Within an optimally tuned hybrid with spin-orbit coupling, CuPt-ordered Ga0.5Al0.5As (space group R3m, #160) is found to have a calculated band gap of 1.88 eV.